Computed values

Within r²SCAN, InP (P63mc) (wurtzite structure, in shear on (0001) along [1-100], other stresses relaxed) is found to have a shear modulus (at small strain) of 28.3 GPa.
Within r²SCAN, ZrC (Fm-3m) (pure shear stress on the (110) plane in the [1-10] direction) is found to have a shear modulus (at small strain) of 180 GPa.